First-principles data

Na₂UO₉P₂ (Pna2₁), O self-interstitial, in the growth regime where the defect forms most readily
functional: r2SCAN with HSE06 band edges
formation energy with Fermi level at valence band top (charge +2): 1.46 eV
formation energy with Fermi level at valence band top (charge +1): 1.27 eV
formation energy with Fermi level at valence band top (charge 0): 2.60 eV
formation energy with Fermi level at valence band top (charge -1): 5.74 eV
formation energy with Fermi level at valence band top (charge -2): 8.58 eV